When Lu2(CN2)3 (R-3c) is calculated with DFT-r2SCAN, the phonon thermal conductivity κph in the direction where it is highest, from the Boltzmann equation with r2SCAN at 300 K is 4.65 W m-1 K-1.
We ran DFT-r2SCAN on Y2Pt2O7 (Fd-3m) and found that its phonon thermal conductivity κph in the direction where it is highest, from the Boltzmann equation with r2SCAN at 300 K is 21.02 W m-1 K-1.